InGa2As2Sb (11-20) (P3m1, trigonal), 8.5 Å thick; LDA (remark: doubtful: it includes the strain energy of another functional's geometry); surface energy σ 0.54 J m-2